Simulation summary

## Ir3Rh3Ta2 (Pmmm)
r²SCAN results
Re εr at 633 nm wavelength: 23
Im(ε) at 633 nm: 28

## Ir4MgSc (F-43m)
r²SCAN results
Re εr at 633 nm wavelength: 1.4
Im(ε) at 633 nm: 50

## Ta3Au4 (I4/mmm)
r²SCAN results
Re εr at 633 nm wavelength: 5.0
Im(ε) at 633 nm: 20

## GaPt7Ge2 (I4/mmm)
r²SCAN results
Re εr at 633 nm wavelength: -0.35
Im(ε) at 633 nm: 28

## Mg2NiCu4Zn (P4/mmm)
r²SCAN results
Re εr at 633 nm wavelength: -16
Im(ε) at 633 nm: 14

## NiPdCuSn (F-43m)
r²SCAN results
Re εr at 633 nm wavelength: -3.3
Im(ε) at 633 nm: 11

## AgTeCl (C2/m)
r2SCAN+rVV10 results
Re εr at 633 nm wavelength: 4.9
Im(ε) at 633 nm: 3.4

## TiTaNbRh (P4mm)
r²SCAN results
Re εr at 633 nm wavelength: -7.4
Im(ε) at 633 nm: 23

## Ir6Hf5Mg (Immm)
r²SCAN results
Re εr at 633 nm wavelength: 1.9
Im(ε) at 633 nm: 20

## Y3Zn8Ga3 (Immm)
r²SCAN results
Re εr at 633 nm wavelength: -6.8
Im(ε) at 633 nm: 21

## IrSc2Ge3 (Cm)
r²SCAN results
Re εr at 633 nm wavelength: 2.0
Im(ε) at 633 nm: 25

## Sc2InAl (Pmmm)
r²SCAN results
Re εr at 633 nm wavelength: 1.9
Im(ε) at 633 nm: 17

## TaMnMg2N4 (P2/m)
r²SCAN results
Re εr at 633 nm wavelength: 9.3
Im(ε) at 633 nm: 2.6

## Mg3RhCu2 (P4/mmm)
r²SCAN results
Re εr at 633 nm wavelength: -16
Im(ε) at 633 nm: 11

## L12 Pt3Mn
r²SCAN results
Re εr at 633 nm wavelength: -3.6
Im(ε) at 633 nm: 22

## ZnRu6Ta5 (Cmmm)
r²SCAN results
Re εr at 633 nm wavelength: 13
Im(ε) at 633 nm: 22